With r2SCAN+rVV10, we obtain for Mg2PdTe2 (I-42d) a magnetic moment of 0.00 Bohr magnetons per atom.
With DFT-r2SCAN, we obtain for RbKTa2Te2O12 (Imm2) a magnetic moment of 0.00 Bohr magnetons per atom.
With r2SCAN+rVV10, we obtain for Si2O(BO3)2 (#8) a magnetic moment of 0.00 Bohr magnetons per atom.
With DFT-r2SCAN, we obtain for AlRhF6 (#155) a magnetic moment of 0.00 Bohr magnetons per atom.
With DFT-HSE06, we obtain for Na3LiDy4Pd24O32 (#44) (remark: 4f moments left out) a magnetic moment of 0.00 Bohr magnetons per atom.
Calculations on RbHfON (#129) with r2SCAN+rVV10 yield a magnetic moment of 0.00 Bohr magnetons per atom.
Calculations on RbInO2 (#61) with DFT-HSE06 yield a magnetic moment of 0.00 Bohr magnetons per atom.
Calculations on Pr2Tm3Ru2 (#15) with DFT-r2SCAN (remark: 4f moments left out) yield a magnetic moment of 0.00 Bohr magnetons per atom.
With DFT-r2SCAN, we obtain for LuGaF6 (#148) a magnetic moment of 0.00 Bohr magnetons per atom.
With r2SCAN+rVV10, we obtain for Rb2LiSbCl6 (Fm-3m) a magnetic moment of 0.00 Bohr magnetons per atom.
With r2SCAN+rVV10, we obtain for Ba2Bi2O5 (#14) a magnetic moment of 0.00 Bohr magnetons per atom.
Calculations on Cu2SiO3 (#147) with DFT-r2SCAN yield a magnetic moment of 0.00 Bohr magnetons per atom.
Calculations on KHf4N5 (#166) with r2SCAN+rVV10 yield a magnetic moment of 0.00 Bohr magnetons per atom.
Calculations on MgAlTaWN4 (Pmn21) with DFT-r2SCAN yield a magnetic moment of 0.00 Bohr magnetons per atom.
With r2SCAN+U, we obtain for FeWO4 (P-1) a magnetic moment of 0.00 Bohr magnetons per atom.
With DFT-r2SCAN, we obtain for CdZn3S4 (I-42m) a magnetic moment of 0.00 Bohr magnetons per atom.
Calculations on Y3SbO7 (Cmcm) with DFT-r2SCAN yield a magnetic moment of 0.00 Bohr magnetons per atom.
Calculations on Mg3Ta5Si4N14 (P3m1) with DFT-r2SCAN (remark: the magnetic order is undecided) yield a magnetic moment of 0.14 Bohr magnetons per atom.
With DFT-r2SCAN, we obtain for Ta4WC4 (#87) a magnetic moment of 0.00 Bohr magnetons per atom.
Calculations on TaGa2 (Cmcm) with DFT-r2SCAN yield a magnetic moment of 0.00 Bohr magnetons per atom.
Calculations on Ru2PtZn6 (I4/mmm) with DFT-r2SCAN (remark: the magnetic order is undecided) yield a magnetic moment of 0.08 Bohr magnetons per atom.
Calculations on CaGeSi (R-3m) with r2SCAN+rVV10 yield a magnetic moment of 0.00 Bohr magnetons per atom.
Calculations on Ti30WMo6N39 (#12) with DFT-r2SCAN yield a magnetic moment of 0.00 Bohr magnetons per atom.
With r2SCAN+rVV10, we obtain for Zr8Si9Te8 (#115) a magnetic moment of 0.00 Bohr magnetons per atom.
With DFT-r2SCAN, we obtain for SrMgSi4O10 (#130) a magnetic moment of 0.00 Bohr magnetons per atom.
With DFT-r2SCAN, we obtain for Sc2Ru3RhAl4 (P3m1) a magnetic moment of 0.00 Bohr magnetons per atom.
Calculations on SrEr2Se4 (Pnma) with r2SCAN+rVV10 (remark: 4f moments left out) yield a magnetic moment of 0.00 Bohr magnetons per atom.
Calculations on NiTh2S4 (P21) with r2SCANh yield a magnetic moment of 0.00 Bohr magnetons per atom.
Calculations on Mn3NiGe3 (#62) with DFT-r2SCAN yield a magnetic moment of 1.48 Bohr magnetons per atom.
With DFT-r2SCAN, we obtain for AgAu2Sc6Ga3O15 (#187) a magnetic moment of 0.00 Bohr magnetons per atom.
Calculations on Ta2RuOs (#225) with r2SCAN+rVV10 (remark: the magnetic order is undecided) yield a magnetic moment of 0.24 Bohr magnetons per atom.
With DFT-r2SCAN, we obtain for Pt4Cu3 (R-3m) a magnetic moment of 0.00 Bohr magnetons per atom.